DFT results

[HSE06 hybrid DFT] wurtzite Zn0.67Mg0.33O with Y on 12.5% of the cation sites and compensating vacancies on 6.25% of the cation sites, stress-free, one quasi-random Zn23Mg16Y6O48 cell, single domain (remark: not checked against measurements): e33 = 1.66 C m⁻², e31 = -0.51 C m⁻², e15 = -0.43 C m⁻², effective piezoelectric stress coefficient e31,f of a clamped film = -1.47 C m⁻²
[LAK on r2SCAN geometries] amorphous InGaZnO₄ with a low mass density of 5.53 g cm⁻³, In atom (bonded to 4 O; to 5 O without the defect; 3.69 Å from the defect) at interstitial H (charge +1; as a hydroxyl; nearest metals Zn at 2.4 Å, In at 2.6 Å, In at 2.7 Å, Ga at 2.9 Å and In at 3.4 Å) (remark: such values missed their lab check, which had only other elements; a learned potential made the glass; includes a lasting rearrangement of the glass; the sign means little, as η is near 1): ¹¹⁵In NMR quadrupolar coupling parameter C_Q = 237 MHz
[HSE06 hybrid DFT] wurtzite-structure AlN with an overall cation-site La fraction of 8.33% and the dopants placed only in every other basal plane, relaxed lattice, Al₄₄La₄N₄₈ simulation cell (remark: this method missed its lab check): calculated energy band gap (counting any defect levels) = 4.0 eV
[rev-vdW-DF2] amorphous HfO₂ with a surface F coverage of 6.7 nm⁻², band of the antisymmetric Hf-F stretch of F bonded to two Hf (mixed with the skeletal bend at Hf bonded to five F and O; one mode per cell), cell covering 1.2 square nanometres (remark: not checked against measurements; one small patch, and a learned potential made the glass): per-cell infrared absorption intensity for light polarized normal to the surface = 3.4 km/mol
[RPBE at r2SCAN's lattice] corundum (alumina), H interstitial defect paired with a H interstitial defect, charge 0, Ci symmetry, local vibrational mode: the 2nd highest of 5, mainly a rattling of the whole H2 molecule: harm. freq. = 1272 cm-1
[ωB97X-D3(BJ)] gaseous TiF4(OMe2)⁻, doublet, anion of: (dimethyl ether)tetrafluorotitanium: maximum F–Ti–O valence angle = 174 deg
[transition-state theory on r2SCAN+rVV10] hydrogenated amorphous silicon, with 10% H (modelled as H12Si108), reaction Si-H + HF → Si-F + H2 of one molecule with one Si-H bond, at one 1.5 Å bond picked for a low product, with the attacked Si bonded to 1 H and 3 Si, and the leaving H to 1 Si (remark: not checked against measurements; a learned potential made the glass; some cells of the glass have a lower form; may be several orders of magnitude too high; no tunnelling or back reaction): log10(r/s⁻¹) for the per-bond rate r at 25 °C and an equilibrium gas pressure of 1 bar = -11.4
[HSE06 on r2SCAN+rVV10 geometries] Y-doped tetragonal (P42/nmc) ZrO₂ with Y on 6.25% of cation sites and compensating vacancies on 1.56% of O sites, epitaxially strained to the (001) plane of the polar phase at +2% biaxial strain, in its own lowest-energy orientation, single Zr₃₀Y₂O₆₃ SQS (remark: the same calculation in r2SCAN+rVV10 missed its lab check; the tetragonal cell is distorted, and is tetragonal only on average): total energy relative to the ferroelectric orthorhombic (Pca2_1) film = -5.8 meV per formula unit
[PBE0-D3(BJ)//ωB97X-D3(BJ)] gas-phase DEA reaction GaClBr + e⁻ → GaCl + Br⁻ (remark: not checked against measurements): 0 K thermochemical limit for the reaction = -1.65 eV
[DFT-LDA] anatase TiO₂ with 3 Ti replaced by Sn in a supercell of 8 formula units, single quasirandom supercell with P2 symmetry at zero stress, a ≤ b along the ideal anatase axes (remark: the same calculation in r2SCAN+rVV10 missed its lab check): soft-mode frequency ω_s in the a direction = 123 cm-1, polar soft-mode frequency ω_SM along b = 123 cm-1, soft-mode wavenumber along c = 308 cm-1, fraction of the a-axis ionic permittivity due to the soft mode = 0.19, ratio of the soft-mode dielectric strength to the ionic permittivity along b = 0.19, Δε_soft/ε_ion along c = 0.28
[ωB97M-V//ωB97X-D3(BJ)] gas-phase addition reaction of CrO₂Cl₂ with CH₃OH giving CrO(CH₃O)(OH)Cl₂ (remark: not checked against measurements): ΔH‡(298 K) relative to separated reactants on the singlet surface = 134.1 kJ/mol
[CCSD(T)//ωB97X-D3(BJ)] cleavage of the LaCl₂–SiH₃ bond in gas-phase La(SiH₃)Cl₂ (remark: not checked against measurements): 0 K bond dissociation energy = 2.36 eV